DFT results

| Formula | Case | Method | Remark | E_seg at the most stable site vs. the same site type in bulk NiSi (negative if bound) [eV] |
|---|---|---|---|---|
| substitutional Ti (Si site) at the (101) twin boundary of NiSi in the MnP structure | solute coverage 0.99 atoms/nm² | RPBE | not checked against measurements; a lower structure may exist | -0.91 |